Computed values

crystal & space group & theory & remark & result \\
\hline
ordered Rb$_{0.5}$Na$_{0.5}$PbSb & P3m1 & DFT-PBEsol & - & enthalpy of formation -0.23 eV per atom \\
Cu$_8$Au & I4/mmm & SevenNet-l3i5 (machine-learned potential) & - & enthalpy of formation -0.01 eV per atom \\
P4Se2S3 & C2/c & r²SCAN+rVV10 & doubtful: it includes the strain energy of another functional's geometry & enthalpy of formation -0.06 eV per atom \\
TaRh2 & Immm & PBEsol+DMFT & - & largest local d moment surviving at long times in the paramagnet 0.096 μ_B; max. instantaneous d moment 1.251 μ_B; quasiparticle mass enhancement 1.122 \\